First-principles data

surface-fluorinated monoclinic HfO₂(001) bearing 7.6 bridging fluorine atoms per square nanometer, Cl atom (bonded to Hf of the surface) of reacted HCl (split into Cl (on Hf) and H (on O)), coverage 0.95 × 10¹⁴ cm⁻² by PBEsol ΔSCF on r2SCAN+rVV10 geometries (remark: not checked against measurements; one of several forms of this termination; the surface is metastable, as it has a lower form; other products may be lower) -> core-level Cl 2p3/2 binding-energy shift (relative to Cl bonded to H in gaseous HCl) -3.68 eV